| Crystal | Space group | Method | Remark | Magnetic moment [μ_B/atom] |
|---|---|---|---|---|
| BaCuBr3 | No. 9 | r2SCAN+rVV10 | - | 0.00 |
| Ta3Te2 | Cmme | r2SCAN+rVV10 | - | 0.00 |
| Nb3TeI7 | No. 156 | r2SCAN+rVV10 | - | 0.00 |
| NaCa3N | No. 194 | r2SCAN+rVV10 | - | 0.00 |
| RhSi3As3 | No. 8 | r2SCAN+rVV10 | - | 0.00 |
| NaPbF3 | P6322 | DFT (PBEsol) | - | 0.00 |
| Ba2Cu3P4 | No. 72 | r2SCAN meta-GGA | - | 0.00 |
| RbB3O5 (rubidium triborate) | No. 76 | r2SCAN meta-GGA | - | 0.00 |
| LiAsTe2 | No. 156 | r2SCAN meta-GGA | - | 0.00 |
| KIF6 (potassium hexafluoroiodate(V)) | No. 148 | vdW-DF3-opt2 | - | 0.00 |
| CaMg2Cd | No. 63 | r2SCAN meta-GGA | - | 0.00 |
| Th3Pd3Au | No. 148 | DFT (PBE) | - | 0.00 |
| AgCuI2 | No. 115 | r2SCAN meta-GGA | - | 0.00 |
| Ca5Ge5H2Br14 | No. 156 | vdW-DF-cx | - | 0.00 |
| Li4Sr3Ge2N6 | No. 12 | r2SCAN meta-GGA | - | 0.00 |
| Eu2SnF6 | No. 164 | r2SCAN+rVV10 | the magnetic order is undecided | 1.55 |
| Pt3Bi2 | No. 187 | r2SCAN+rVV10 | - | 0.00 |
| MgTiO(PO4)F | No. 19 | DFT (PBEsol) | - | 0.00 |
| Na4Sn3F10 | No. 15 | r2SCAN meta-GGA | - | 0.00 |
| Te2I | P4/mmm | r2SCAN+rVV10 | - | 0.00 |
| Ge3Te2Se | P3m1 | r2SCAN meta-GGA | - | 0.00 |
| KCaH3 | Pnma | r2SCAN+rVV10 | - | 0.00 |
| Tl2Te3(PF6)2 | No. 1 | r2SCAN+rVV10 | - | 0.00 |
| LiThTeF3 | No. 187 | r2SCAN meta-GGA | - | 0.00 |